Computed values

* c-[CCHCHCHCH]* + O* → c-[CCCHCHCH]* + OH* on Rh(211): harmonic transition-state theory on optB88-vdW//rev-vdW-DF2 (remark: the same calculation in rev-vdW-DF2 missed its lab check on barriers) log10 of the forward rate constant in s⁻¹ (200 °C, per site at unit coverages) -2.6, log10 of the forward rate constant in s⁻¹ (300 °C, per site at unit coverages) 0.1, log10 of the forward rate constant in s⁻¹ (400 °C, per site at unit coverages) 2.0, log10 of the backward rate constant in s⁻¹ (300 °C, per site at unit coverages) 1.2
* TeCl⁺ → Te⁺ + Cl in the gas phase: ωB97M-V//ωB97X-D3(BJ) (remark: not checked against measurements) dissociation energy at 0 K 2.76 eV